Calculated properties

AgInAsI (R3m), (11-20) surface, 4.3 Å film by GGA-PBE (remark: doubtful: it includes the strain energy of another functional's geometry) -> surface energy 0.17 J/m^2